2H-WSSe (P63mc), sheet, 1 layer / LDA / electron effective mass: 0.28 electron masses
HfSrC₃N₆ (R3, rhombohedral), substitutional scandium on the strontium site, 1-in-4 replacement / PBE / net spin moment of the cell: 1 μB / largest spin moment on one atom: 0.239 μB
ordered GaTe₀.₅S₀.₅ (P-6m2, hexagonal), substitutional zinc on the gallium site (next to 1 Ga and 3 Te), +1.5% biaxial strain in the (0001) plane (indexed on the ordered cell), 25% Zn doping / PBE+D3(BJ) / lattice constant a: 3.907 Å / lattice constant c: 15.64 Å / mean distance from the doped site to its 4 nearest neighbours: 2.544 Å / change in volume per atom: -1.192 %
In4Se3 (Pnnm), (100) surface, 12.1 Å film / LDA / surface energy: 0.47 J/m²
Au-Al compound Au₂Al, (001) surface slab, thickness ~9 Å, In replacing the outermost Au atoms / PBEsol / work function: 3.97 eV
indium aluminum oxide InAlO₃ (R3m, rhombohedral), (11-20) face, d_slab = 6.5 Å / PBEsol / theoretical smallest direct gap: 1.744 eV
SnSSe (C2/m, monoclinic), atomically thin sheet, 1 monolayer / LDA / cleavage energy: 0.22 J/m²
cubic strontium disilicide, substitutional aluminum on the silicon site, 1-in-16 replacement / r2SCAN / theoretical gap between filled and empty levels: 0.000 eV